Simulation summary

Compound & Theory & Remark & 0 K thermochemical threshold energy [eV] \\
\hline
the gas-phase dissociative electron attachment e⁻ + Ir(CO)(PMe3) → Ir(PMe3)⁻ + CO & CCSD(T)//ωB97X-D3(BJ) & not checked against measurements; includes a large, rough spin-orbit shift; a ground state's spin is unsure & 1.79 \\
gas-phase dissociative ionization e⁻ + MgCp2(NH3) → MgCp2 + NH3⁺ + 2 e⁻ & r2SCAN-D4//ωB97X-D3(BJ) & not checked against measurements & 10.29 \\
the gas-phase dissociative ionization e⁻ + Ta(SiH3)Cl4 → TaCl4⁺ + SiH3 + 2 e⁻ & CCSD(T)//ωB97X-D3(BJ) & not checked against measurements & 9.05 \\
gas-phase dissociative ionization e⁻ + Hf(SiH3)(NMe2)3 → Hf(NMe2)3 + SiH3⁺ + 2 e⁻ & PBE0-D3(BJ)//ωB97X-D3(BJ) & not checked against measurements & 11.29 \\
gas-phase dissociative ionization e⁻ + P(NHMe)3 → P(NHMe)2 + NHMe⁺ (rearranged) + 2 e⁻ & B2GP-PLYP-D3(BJ)//ωB97X-D3(BJ) & not checked against measurements & 9.17 \\
gas-phase dissociative electron attachment e⁻ + As(NEtMe)2(OH) → As(NEtMe)(OH) + NEtMe⁻ & r2SCAN-D4//ωB97X-D3(BJ) & not checked against measurements & 1.79 \\
the gas-phase dissociative ionization e⁻ + AlCl2(NHtBu) → AlCl(NHtBu) + Cl⁺ + 2 e⁻ & CCSD(T)//ωB97X-D3(BJ) & not checked against measurements & 17.98 \\
gas-phase dissociative ionization e⁻ + BMe2(CH2Ph) → BMe(CH2Ph) + CH3⁺ + 2 e⁻ & ωB97M-V//ωB97X-D3(BJ) & not checked against measurements & 14.26 \\